{"formula": "ScHfZr3", "sg": "Cm", "case": "under biaxial strain of +1.6% in the (001) plane", "xc": "PET-OMat-S (machine-learned potential)", "wavenumber of the lowest-lying optical phonon at the Brillouin zone centre (negative if imaginary) [cm-1]": 83.96}
{"formula": "LuYTl2Te3S", "sg": "Pm", "xc": "DFT-r2SCAN", "wavenumber of the lowest-lying optical phonon at the Brillouin zone centre (negative if imaginary) [cm-1]": 24.84, "direction-averaged optical dielectric constant": 8.307, "polarization-averaged long-wavelength refractive index": 2.882}
{"formula": "CuPdAg4", "sg": "Pmmm", "xc": "DFT-r2SCAN", "wavenumber of the lowest-lying optical phonon at the Brillouin zone centre (negative if imaginary) [cm-1]": 52.34}
{"formula": "rock-salt CdS", "sg": "Fm-3m", "case": "+4.5% [001] uniaxial strain", "xc": "DFT-HSE06", "wavenumber of the lowest-lying optical phonon at the Brillouin zone centre (negative if imaginary) [cm-1]": -64.03}
{"formula": "Sc2HfTe4", "sg": "Cmmm", "case": "+2% biaxial strain in the (001) plane", "xc": "rev-vdW-DF2", "wavenumber of the lowest-lying optical phonon at the Brillouin zone centre (negative if imaginary) [cm-1]": 23.64}
{"formula": "CrO2", "sg": "Fm-3m", "case": "same cell size and shape as WO2", "xc": "DFT (LDA)", "wavenumber of the lowest-lying optical phonon at the Brillouin zone centre (negative if imaginary) [cm-1]": 233.2}
{"formula": "MoWGe4", "sg": "Cmmm", "case": "at 3 GPa", "xc": "DFT-r2SCAN", "wavenumber of the lowest-lying optical phonon at the Brillouin zone centre (negative if imaginary) [cm-1]": 132.4}
{"formula": "TiRh5", "sg": "Cmmm", "case": "+2% [001] uniaxial strain", "xc": "DFT-PBEsol", "wavenumber of the lowest-lying optical phonon at the Brillouin zone centre (negative if imaginary) [cm-1]": 132.7}